First-principles data

We ran PBE with spin-orbit coupling in second variation on Cs2AgMnTe4 [I-4m2] and found that its orbital moment of the most magnetic atom in PBE is 0.048 μB.

When K$_{2}$AuCrF$_{6}$ [P$\bar{3}$m1] is calculated with PBE with spin-orbit coupling in second variation, the orbital moment of the most magnetic atom in PBE is -0.028 μB.

We ran PBE with spin-orbit coupling in second variation on L10 FeNi [P4/mmm] and found that its orbital moment of the most magnetic atom in PBE is 0.048 μB.

When MnOsF$_{7}$ [P3m1] is calculated with PBE with spin-orbit coupling in second variation, the orbital moment of the most magnetic atom in PBE is 0.003 μB.

When Mn$_{4}$Rh [I4/m] is calculated with PBE with spin-orbit coupling in second variation, the orbital moment of the most magnetic atom in PBE is 0.019 μB.